Simulation summary

AlRu [Pm-3m], random substitution of ruthenium by indium, 6% of Ru sites, equivalent to 2.8 per 100 total lattice sites, no thermal vibrations, isotropic average; PBEsol + Kubo-Greenwood; residual resistivity: 20.9 μΩ cm; residual resistivity per defect concentration: 7.4 μΩ cm per % of sites